First-principles data

When a neutral Ti-on-Li antisite in Li2TiO3 (Immm) (30-atom cell, from the pure elements) is calculated with PET-OMat-S (machine-learned potential), the formation energy is -0.3 eV.
When the (110) surface of HgBa (No. 221) (11.6 Å thick layer) is calculated with PBEsol, the work function is 2.6 eV.